DFT results

DFT-LDA run on monolayer SnSe in the SnS structure, biaxially strained by -4%, initialized in a polar state and then relaxed (remark: not checked against measurements; it has no polar well) finished: lattice parameter (armchair) = 4.029 Å, lattice parameter (zigzag) = 4.030 Å, thickness from atomic positions (z_max − z_min) = 3.30 Å, polar cation displacement along the armchair direction = 0.001 Å, 2D stress in the armchair direction (tensile positive) = -1.54 N/m, zigzag component of the 2D stress (tension taken as positive) = -1.53 N/m